Calculations on MnZn (Pm-3m) with PBE yield a net magnetic moment of 1.4 μB per atom.
With PET-OMAD-S (machine-learned potential), we obtain for Ru11Mo (R32) (+1% uniaxial strain along [1-100], other dimensions held) an energy relative to the unstrained cell of 2.275 meV/atom and a uniaxial stress, positive in tension of 5.347 GPa.
With PET-OMat-S (machine-learned potential), we obtain for La5N4Sb (C2/m) (-0.5% biaxial strain in the (010) plane) a volume of 23 Å³ per atom.
Calculations on AlN (+1.5% biaxial strain in the (0001) plane) with HSE06@PBE yield a computed band gap of 5.3 eV. Experiment gives unstrained AlN (hexagonal, P63mc) a band gap of 6.0 eV.
With TPSS, we obtain for ordered Zr0.5Hf0.5C (Pmmn) a density of states within about 0.2 eV of the Fermi level of 0.144 states/eV per atom.
Calculations on InAgLi4Ge2 (R-3m) with PBEsol yield a formation energy of -0.3 eV per atom.
With PBE, we obtain for ordered TiGa0.5Al0.5 (Pmmm) a longest distance from Ga to its first shell of neighbours of 2.833 Å.
With PBEsol, we obtain for ordered Ba0.5Sr0.5TiO3 (Pm) (+2.4% biaxial strain in the (100) plane) a strain normal to the (100) plane of -1.929 %.
Calculations on Rh5B4 (P6_3/mmc) with PBE yield a density of states within about 0.4 eV of the Fermi level of 0.328 states/eV per atom.
Calculations on MgNbPBr (Pmm2) (on the lattice of MgVPBr) with PBEsol yield a mean distance to the nearest neighbour of 2.436 Å and a mean distance from the Nb site to its 4 nearest neighbours of 2.513 Å.
Calculations on MgGeN2 (Ima2) with PET-OMat-S (machine-learned potential) (remark: without LO-TO splitting) yield a highest zone-center phonon frequency of 854 cm⁻¹.
Calculations on Mg3Pd3As4 (P-43m) (-0.8% uniaxial strain along [111]) with PBEsol yield a lattice constant a of 5.926 Å, a density of 5.522 g/cm³, a mean distance to the nearest neighbour of 2.539 Å, a shortest distance from Mg to its first shell of neighbours of 2.762 Å, a longest distance from Mg to its first shell of neighbours of 2.971 Å and a mean transverse strain of 0.292 %.
With PET-OMat-S (machine-learned potential), we obtain for B2 ThAs (remark: without LO-TO splitting) a highest zone-center phonon frequency of 131 cm⁻¹.
With PBEsol, we obtain for ordered Mg0.125Cd0.375Zn0.5O (P3m1) a mean electron effective mass of 0.09 electron masses.
Calculations on Os3Si (Fm-3m) (on the lattice of Mo3Si) with PBE yield a mean distance to the nearest neighbour of 2.685 Å and a mean distance from the Os site to its 8 nearest neighbours of 2.685 Å.
With MACE-MPA-0 (machine-learned potential), we obtain for BiLa3O4Cl4 (I4mm) an elastic constant C44 of 17.92 GPa, a Poisson's ratio (Hill average) of 0.321, a longitudinal speed of sound in a polycrystal of 3.966 km/s, a transverse speed of sound in a polycrystal of 2.034 km/s and an elastic Debye temperature of 250.9 K.
With r2SCAN, we obtain for SnAs (Fm-3m) (on the lattice of SnSb) a computed band gap of 0.0 eV.
Calculations on Ga2AlP3 (P3m1) (+2% biaxial strain in the (0001) plane) with PBEsol yield a computed band gap of 1.3 eV.
Calculations on ordered Ga0.5Al0.5P (P3m1) with PET-MAD-S 1.6 (machine-learned potential) yield a bulk modulus of 81 GPa.
With LDA, we obtain for ordered Ta0.4Nb0.6P (R-3m) a density of states within about 0.2 eV of the Fermi level of 0.638 states/eV per atom.
With PBEsol, we obtain for ordered Cd0.75Zn0.25Se (P3m1) (+4.5% uniaxial strain along [11-20], other dimensions held) a mean electron effective mass of 0.05 electron masses.
With PET-MAD-S 1.6+D3(BJ) (machine-learned potential), we obtain for ordered InTe0.25Se0.375S0.375 (Pm) a volume of 30 Å³ per atom.
Calculations on ZrHf2C3 (P-3m1) with revPBE yield a computed band gap of 0.0 eV.
With SevenNet-l3i5 (machine-learned potential), we obtain for Ta3VO10 (Pm) a volume of 14 Å³ per atom.